Computed values

| crystal | symmetry | system | method | remark | ¹³⁹La isotropic hyperfine coupling constant [MHz] | lanthanum-139 axial hyperfine parameter b (with A∥ = a + 2b) [MHz] |
|---|---|---|---|---|---|---|
| A-type La2O3 | - | Fe_La, charge 0, spin 5/2, about C3v symmetry, nucleus: La with 7 O at 2.37 to 2.77 Å, 3.93 Å from the atom with the most spin, mean of 6 alike | r²SCAN on HSE06 geometries | hardly checked against measurements for such a metal; the isotropic part lacks core polarization | 3.49 | 0.55 |
| HfO2 | Pca2_1, no. 29 | La_Hf-La_Hf associate, charge -1, spin 1/2, about C1 symmetry, nucleus: La with 8 O at 2.22 to 3.01 Å, part of the defect, 6.37 Å from the atom with the most spin | PBEsol on HSE06 geometries | this charge is never the stable one; the defect's images may have set the spin's place; the electron may be partly the host's own; the isotropic part lacks core polarization | -0.92 | 0.53 |
| zircon-type HfSiO4 | - | La_Hf-Ti_Hf associate, charge +1, spin 1, about C1 symmetry, nucleus: La with 8 O at 2.31 to 2.46 Å, part of the defect, 4.83 Å from the atom with the most spin | PBEsol on HSE06 geometries | the isotropic part lacks core polarization | 6.54 | -6.87 |